| Crystal | Space group | System | Theory | Result |
|---|---|---|---|---|
| BaAl4 | I4/mmm | - | r2SCAN meta-GGA | r.m.s. amplitude of thermal vibration of Ba along the c-axis at T = 298 K 0.102 Å; rms displacement of Ba perpendicular to c at 298 K 0.087 Å; r.m.s. amplitude of thermal vibration of Al along the c-axis at T = 298 K 0.092 Å; rms displacement of Al perpendicular to c at 298 K 0.107 Å |
| AsSeY | Pnma | holes | HSE06 + SOC | Seebeck coefficient (1e+18 cm⁻³ doping, 900 K) -69 μV K⁻¹; Seebeck coefficient (1e+19 cm⁻³ doping, 900 K) -30 μV K⁻¹; Seebeck coefficient (1e+20 cm⁻³ doping, 900 K) 87 μV K⁻¹; Seebeck coefficient (1e+21 cm⁻³ doping, 900 K) 88 μV K⁻¹ |
| pyrite platinum diphosphide | - | holes | HSE06 + SOC | Seebeck coefficient (1e+18 cm⁻³ doping, 600 K) 624 μV K⁻¹; Seebeck coefficient (1e+19 cm⁻³ doping, 600 K) 426 μV K⁻¹; Seebeck coefficient (1e+20 cm⁻³ doping, 600 K) 234 μV K⁻¹; Seebeck coefficient (1e+21 cm⁻³ doping, 600 K) 79 μV K⁻¹ |
| BaBiNO5 | Cm | - | r2SCAN meta-GGA | barrier height for polarisation switching, upper bound 649 meV/atom; upper limit on the intrinsic ferroelectric switching field Esw 280 MV/cm; nonpolar reference energy per atom above the polar state 649 meV/atom |
| Ca2MgN2 | P21/c | at 600 K | r2SCAN meta-GGA | lattice component of thermal conductivity (κl) 3.6 W/m·K; lattice thermal conductivity κl in the absence of isotopic disorder 3.6 W/m·K; lattice thermal conductivity κL for 100 nm grains 2.9 W/m·K; phonon thermal diffusivity Dph 1.4 mm²/s; volumetric heat capacity at constant volume 2.51 MJ/(m³ K); Cv-weighted anharmonic phonon linewidth as % of frequency 5.6 |
| N5PY3 | I4/mcm | - | r2SCAN meta-GGA | closest P–N contact distance 1.63 Å; closest Y–N contact distance 2.30 Å |
| AgN2P | I-42d | at 300 K | r2SCAN meta-GGA | lattice component of thermal conductivity (κl) 16 W/m·K; lattice thermal conductivity κl in the absence of isotopic disorder 16 W/m·K; lattice thermal conductivity κL for 100 nm grains 8.0 W/m·K; phonon thermal diffusivity Dph 6.2 mm²/s; volumetric heat capacity at constant volume 2.49 MJ/(m³ K); Cv-weighted anharmonic phonon linewidth as % of frequency 1.5 |
| MnO2 | P42/m | at 300 K | r2SCAN+U | upper cut-off frequency enclosing 50% of the integrated spectral thermal conductivity κ(ω) for 100 nm grains 165 cm⁻¹; upper cut-off frequency enclosing 90% of the integrated spectral thermal conductivity κ(ω) for 100 nm grains 332 cm⁻¹ |
| CaNb4O11 | P6_322 | - | r2SCAN meta-GGA | averaged LO-phonon energy ELO 81 meV |
| chalcopyrite silver gallium selenide | - | - | r2SCAN meta-GGA | specific heat c at T = 300 K 0.285 J/(g K) |
| Ba4OCl6 (barium oxychloride) | P6_3mc | - | r2SCAN and r2SCAN+rVV10 | highest LO frequency of the IR-active modes 374 cm⁻¹ |
| Bi2MgO6Sn | R3 | at 300 K | r2SCAN meta-GGA | third- to second-order force ratio F3/F2 in percent at classical thermal displacements 15; percentage of the inverse lifetime of heat-carrying phonons due to four-phonon collisions 11; coherences' conductivity κC as a percentage of total lattice thermal conductivity 12 |